Simulation summary

Compound & Symmetry & System & Theory & Remark & Principal component of A(⁶⁷Zn) with the smallest absolute value [MHz] & Middle ⁶⁷Zn A-tensor principal value (ordered by magnitude) [MHz] & Largest-magnitude principal value of the ⁶⁷Zn hyperfine tensor [MHz] \\
\hline
wurtzite ZnO & P6₃mc & N atom occupying an O lattice site next to an interstitial H atom, charge +1, spin 1/2, about Cs symmetry, nucleus: Zn with 3 O at 1.96 to 1.98 Å and 1 N at 1.98 Å, 1.98 Å from the atom with the most spin, mean of 2 alike & hybrid DFT (HSE06) & the isotropic part lacks core polarization & -19.3 & -19.6 & -25.7 \\